Calculated properties

crystal	space group	method	remark	heat of formation [eV/atom]
InK4I3Br2	C2/m, monoclinic	GAM	doubtful: it includes the strain energy of another functional's geometry	-1.43
V2LaSi2C	P4/mmm, tetragonal	rVV10	-	-0.55
Al4NAsSb2	R3m, rhombohedral	r2SCAN meta-GGA	-	-0.21
NiCuGe4	R-3m, rhombohedral	SevenNet-l3i5 (machine-learned potential)	-	-0.02
W3MoTa6	Amm2, orthorhombic	rev-vdW-DF2	doubtful: it includes the strain energy of another functional's geometry	-0.11
GaWHfC	P-3m1, trigonal	r2SCAN meta-GGA	-	-0.41
HgCdBeTe3	Cm, monoclinic	r2SCAN meta-GGA	-	-0.38
Sc2InAl3N6	Pm	DFT-LDA	doubtful: it includes the strain energy of another functional's geometry	-1.51